Computed values

diamond cubic Si (Fd-3m), Ga on Si's site next to interstitial Cr, charge +1, spin 2, about Cs symmetry, nucleus: Si with 4 Si at 2.33 to 2.42 Å and 1 Cr at 2.52 Å, 2.52 Å from the atom with the most spin, mean of 2 alike by r2SCAN on HSE06 geometries (remark: the isotropic part lacks core polarization) -> ²⁹Si isotropic hf coupling (A_xx + A_yy + A_zz)/3 7.57 MHz, axial spin-dipolar term b of the ²⁹Si A-tensor (A∥ = a_iso + 2b) 1.15 MHz
4H-SiC (P63mc), Mg on Si's site next to P on Si's site, 4H polytype, charge 0, spin 1/2, on the quasi-cubic site of Si and the quasi-cubic site of Si, about C1 symmetry, nucleus: Si with 4 C at 1.87 to 1.89 Å, 1.87 Å from the atom with the most spin by r2SCAN on HSE06 geometries (remark: the isotropic part lacks core polarization) -> ²⁹Si isotropic hf coupling (A_xx + A_yy + A_zz)/3 25.3 MHz, axial spin-dipolar term b of the ²⁹Si A-tensor (A∥ = a_iso + 2b) 0.42 MHz